DFT results

compound, space group, functional, theoretical electronic band gap [eV], measured
K2Pb2Ge2O7, P-3, HSE, 4.23, -
TiReRuGa, F-43m, r²SCAN, 0.00, -
CaRh2As2, I4/mmm, r²SCAN, 0.00, -
Th3IrGa2Al3, P-62m, r²SCAN, 0.00, -
NaInTe2, R-3m, HSE, 0.53, -
MgTiAl2, P4/mmm, GGA-PBEsol, 0.00, -
LuCuSe2, Pnma, HSE, 2.20, -
LaZnPO, P4/nmm, HSE, 1.43, band gap = 1.5 eV (approximate)